Calculated properties

We ran DFT (r2SCAN) on orthorhombic Ca2Ga4Ir5 (Fmmm) and found that its real part of the relative permittivity at 633 nm is -6.5 and its ε_2 at 633 nm is 13.
We ran DFT (r2SCAN) on hexagonal S2SnTi (P63/mmc) and found that its real part of the relative permittivity at 633 nm is 3.7 and its ε_2 at 633 nm is 13.
We ran DFT (r2SCAN) on cubic LiPdPt6 (Fm-3m) and found that its real part of the relative permittivity at 633 nm is -24 and its ε_2 at 633 nm is 22.
When tetragonal Co2Hf5Pt (I4/mcm) is calculated with DFT (r2SCAN), the real part of the relative permittivity at 633 nm is -1.5 and the ε_2 at 633 nm is 24.
When Ba2SrCaPd (P4/mmm) is calculated with DFT (r2SCAN), the real part of the relative permittivity at 633 nm is -6.4 and the ε_2 at 633 nm is 8.2.
When tetragonal GaHf2Mo (P4/mmm) is calculated with DFT (r2SCAN), the real part of the relative permittivity at 633 nm is 8.7 and the ε_2 at 633 nm is 17.
When tetragonal AgAu2BaIn (I-4m2) is calculated with DFT (r2SCAN), the real part of the relative permittivity at 633 nm is -12 and the ε_2 at 633 nm is 12.
When orthorhombic AuNaSn (Pnma) is calculated with DFT (r2SCAN), the real part of the relative permittivity at 633 nm is -4.0 and the ε_2 at 633 nm is 24.
We ran DFT (r2SCAN) on hexagonal C2GaZr3 (P63/mmc) and found that its real part of the relative permittivity at 633 nm is 5.3 and its ε_2 at 633 nm is 18.
We ran DFT (r2SCAN) on tetragonal AuCuGe (P4/nmm) and found that its real part of the relative permittivity at 633 nm is -13 and its ε_2 at 633 nm is 25.
When orthorhombic AuRa2 (Pnnm) is calculated with DFT (r2SCAN), the real part of the relative permittivity at 633 nm is -8.1 and the ε_2 at 633 nm is 14.
When cubic BiLaPd4 (F-43m) is calculated with DFT (r2SCAN), the real part of the relative permittivity at 633 nm is 3.2 and the ε_2 at 633 nm is 20.
We ran DFT (r2SCAN) on tetragonal Ga2TiV (P4/mmm) and found that its real part of the relative permittivity at 633 nm is 3.2 and its ε_2 at 633 nm is 19.
We ran DFT (r2SCAN) on monoclinic Ir2Sc2Zn (C2/c) and found that its real part of the relative permittivity at 633 nm is 4.5 and its ε_2 at 633 nm is 21.
We ran DFT (r2SCAN) on orthorhombic PdPtZn6 (Fmmm) and found that its real part of the relative permittivity at 633 nm is -17 and its ε_2 at 633 nm is 14.
When hexagonal MgZn3 (P63/mmc) is calculated with DFT (r2SCAN), the real part of the relative permittivity at 633 nm is -13 and the ε_2 at 633 nm is 41.
We ran DFT (r2SCAN) on TaNb2Sn (Ama2) and found that its real part of the relative permittivity at 633 nm is 1.6 and its ε_2 at 633 nm is 26.
When cubic Co7Ru (Fm-3m) is calculated with DFT (r2SCAN), the real part of the relative permittivity at 633 nm is -8.1 and the ε_2 at 633 nm is 26.
When tetragonal BaGaIn2Ru (P4/mmm) is calculated with DFT (r2SCAN), the real part of the relative permittivity at 633 nm is 14 and the ε_2 at 633 nm is 19.
When Ca2TiRh4As3 (P-4m2) is calculated with DFT (r2SCAN), the real part of the relative permittivity at 633 nm is 2.3 and the ε_2 at 633 nm is 20.
We ran DFT (r2SCAN) on monoclinic Au2BaCaSr (C2/m) and found that its real part of the relative permittivity at 633 nm is -9.1 and its ε_2 at 633 nm is 8.3.
We ran DFT (r2SCAN) on orthorhombic Ga9Lu3Pd2 (Immm) and found that its real part of the relative permittivity at 633 nm is 0.05 and its ε_2 at 633 nm is 37.
We ran DFT (r2SCAN) on Ca3Ir2Ge4 (C2/m) and found that its real part of the relative permittivity at 633 nm is 3.3 and its ε_2 at 633 nm is 14.
We ran DFT (r2SCAN) on rhombohedral CuHf2Zn16 (R3m) and found that its real part of the relative permittivity at 633 nm is 5.7 and its ε_2 at 633 nm is 27.
We ran DFT (r2SCAN) on tetragonal IrPdTi6 (I4/mmm) and found that its real part of the relative permittivity at 633 nm is -3.9 and its ε_2 at 633 nm is 21.
We ran DFT (r2SCAN) on cubic RhSc2 (Fd-3m) and found that its real part of the relative permittivity at 633 nm is 7.3 and its ε_2 at 633 nm is 22.
We ran DFT (r2SCAN) on orthorhombic GaMg2Sn2 (Cmc21) and found that its real part of the relative permittivity at 633 nm is -32 and its ε_2 at 633 nm is 32.
We ran DFT (r2SCAN) on cubic AuPt4Se8 (F-43m) and found that its real part of the relative permittivity at 633 nm is 12 and its ε_2 at 633 nm is 11.
When LaZr2Pt2 (I4/mmm) is calculated with DFT (r2SCAN), the real part of the relative permittivity at 633 nm is 0.90 and the ε_2 at 633 nm is 21.
We ran DFT (r2SCAN) on trigonal Ag4Al2In (P3m1) and found that its real part of the relative permittivity at 633 nm is -20 and its ε_2 at 633 nm is 26.
We ran DFT (r2SCAN) on cubic AlNY3 (Pm-3m) and found that its real part of the relative permittivity at 633 nm is 3.2 and its ε_2 at 633 nm is 27.
We ran DFT (r2SCAN) on RhCu3 (Pm-3m) and found that its real part of the relative permittivity at 633 nm is -9.3 and its ε_2 at 633 nm is 18.